Computed values

We ran a mean-field microkinetic model on RPBE//rev-vdW-DF2 (worse than guessing on published processes) on thermal Ni ALD on Ni(111) with Cp2Ni dosed before CH3CH(CH3)OH (doses: 10 Pa for 2 s then 100 Pa for 10 s, with 5 s purges) (remark: this model missed its lab check; the model has no sink for the precursor's carbon, so any that stays limits growth; no growth of Ni; that may be false, as this functional puts deposition too far uphill) and found that its net Ni growth per cycle (100 °C) is 0.00 atoms/nm², its net Ni growth per cycle (200 °C) is 0.00 atoms/nm², its net Ni growth per cycle (300 °C) is 0.00 atoms/nm² and its net Ni growth per cycle (400 °C) is 0.00 atoms/nm².